Calculated properties

According to RPBE//rev-vdW-DF2, the reaction Al(CH3CH(CH2)CH3)3Cl* → Al(CH3CH(CH2)CH3)2Cl* + CH3CH(CH2)CH3* on Al-terminated Al3Ti(110) (remark: this method puts whole depositions too far uphill) has a reaction energy for separately adsorbed reactants and products of -0.23 eV.